Simulation summary

When Ru(EtCp)2 adsorbed on GaN(0001), with OH on three in four of the top Ga atoms and H2O on the rest (intact molecule, surface coverage 0.95 nm^-2) is calculated with rev-vdW-DF2//r2SCAN+rVV10 (remark: not checked against measurements; the slab has an unscreened polarization field; the surface is metastable, as it has a lower form), the energy of adsorption, negative when adsorption is favorable is -0.70 eV.
We ran r2SCAN meta-GGA on the H–Ga complex (Hᵢ–Ga_Sn) in rutile O₂Sn (space group P4₂/mnm, no. 136) (charge 0, Cs symmetry, local vibrational mode: the 2nd highest of 4, a bend or wag of H across its bond to O) and found that its wave number within the harmonic approximation is 1066 1/cm.
We ran rev-vdW-DF2 on a single Bi adatom on bare cubic TaN(100), distorted (remark: a soft, vacancy-free slab, unlike the real crystal) and found that its distance to the closest N atom at the energetically most favorable site is 2.46 Å, its adatom z coordinate at its ground-state site, with the clean surface's topmost atom at z = 0 is 1.93 Å, its Bader charge at the most stable site is -0.19 e and its magnitude of the adatom's Hirshfeld magnetic moment (spin only) at the lowest-energy site is 0.00 Bohr magnetons.
When the gas-phase reaction [GaMe2I]2 → 2 GaMe2I is calculated with a collision-limit estimate on ωB97M-V//PBE0-D3(BJ) (remark: not checked against measurements), the upper bound on log10(k∞/s⁻¹) at 400 °C is 12.0.
When an O vacancy in amorphous In-Ga-Zn oxide (In:Ga:Zn = 2:1:1) (171-atom sample no. 2) is calculated with HSE06 (relaxed in HSE06) + transition-state theory with r2SCAN prefactors (remark: a learned potential made the glass; not checked against measurements; corrected for the glass's own relaxation), the log D (base 10, D in cm²/s) for the +2 charge state at 100 °C is -17.1 and the log D (base 10, D in cm²/s) for the +2 charge state at 200 °C is -13.5.
We ran r2SCAN+rVV10 on the m-Hf₀.₅Zr₀.₅O₂(101) surface (P21/c phase) (Δμ_H2O = -1.5 eV relative to a free H2O molecule at 0 K, lowest-energy termination found) (remark: not checked against measurements) and found that its surface concentration of water is 4.9 H2O per nm².
When gaseous Si(CH2Ph)(OMe)3 (name: (benzyl)trimethoxysilane) is calculated with binary-encounter-Bethe (BEB) theory on G0W0 levels//ωB97X-D3(BJ) (remark: not checked against measurements), the electron kinetic energy at the ionisation cross-section peak (E_peak) is 76 eV.
We ran r2SCAN meta-GGA on an O atom (bonded to 2 Ga and 1 Zn; to 1 In, 2 Ga and 1 Zn without the defect; 2.62 Å from the defect) at interstitial H (charge -1; as a hydroxyl; nearest metals Ga at 2.5 Å, Zn at 2.7 Å, In at 2.7 Å, Ga at 3.0 Å and In at 3.0 Å) in amorphous phase of In-Ga-Zn-O with 1:4:1 cation stoichiometry (remark: such values missed their lab check; a learned potential made the glass; it may ionize in a larger cell; metals trap two of the electrons, and in HSE06 such forms are almost never as stable as charge +1; includes a lasting rearrangement of the glass) and found that its ¹⁷O quadrupole coupling constant (C_Q) is 5.63 MHz and its electric field gradient asymmetry parameter is 0.74.
When Al₃Nb (space group I4/mmm, no. 139) (tI8 D0₂₂, stretched along [111] under uniaxial stress) is calculated with r2SCAN meta-GGA (remark: this method missed its lab check; in r2SCAN an instability sets in before the peak), the theoretical tensile strength, taken at the first true-stress peak is 23.6 GPa and the ratio of theoretical strength to Young's modulus (σ_th/E) is 0.086.
When Mg dissolved in SiTi (space group Pnma, no. 62) (Δμ_i ≤ 0 and vacancy E_f ≥ 0 as the only bounds on the rich limits, no limits from other compounds) is calculated with PBEsol on r2SCAN geometries (remark: the same calculation in r2SCAN missed its lab check; this route is in doubt), the activation energy for Si-vacancy-mediated diffusion at equilibrium under Ti-rich conditions, referenced to the most stable site is 4.13 eV and the Si-rich equilibrium activation enthalpy of diffusion via V_Si, with its most stable site as the zero of energy is 7.95 eV.
We ran transition-state theory on HSE06-D3(BJ)//r2SCAN+rVV10 on the reaction SiF4(g) → SiF3* + F* (dissociative adsorption; SiF3 goes to the Si atom and F to the C atom) at an atom of a step's edge and the lower terrace's nearest (bare Si and bare C) on 4H-polytype SiC, (000-1) surface with bilayer steps, remaining dangling bonds terminated by H (lateral cell area of 2.62 nm²) (remark: r2SCAN+rVV10 missed its lab check on barriers; a barrierless path may exist; a lower path may exist) and found that its log₁₀ of the rate of crossing the barrier from the gas, per free site, in s⁻¹, at p = 1 Torr and T = 1100 °C is 0.0, its log₁₀ of the rate of crossing the barrier from the gas, per free site, in s⁻¹, at p = 1 Torr and T = 1350 °C is 0.5, its log₁₀ of the rate of crossing the barrier from the gas, per free site, in s⁻¹, at p = 1 Torr and T = 1600 °C is 0.9 and its log10 of the rate coefficient in s⁻¹ for crossing the barrier out of the adsorbed state at 1100 °C is 8.0.
When the N self-interstitial (Nᵢ) in AlN (total magnetic moment 1 μB for q = -2 and 0 μB for q = -3) is calculated with r2SCAN meta-GGA (remark: one charge is never the lowest (negative U); such values missed their lab check), the E(q = -2, R_eq of q = -3) − E(q = -2, R_eq of q = -2) is 1.31 eV, the Huang-Rhys parameter for charge state -2, from the relaxed geometry of charge state -3 is 24, the ħΩ (charge -2, -2/-3 configuration coordinate) is 50 meV, the E(q = -3, R_eq of q = -2) − E(q = -3, R_eq of q = -3) is 1.70 eV, the Huang-Rhys parameter for charge state -3, from the relaxed geometry of charge state -2 is 26 and the ħΩ (charge -3, -2/-3 configuration coordinate) is 63 meV.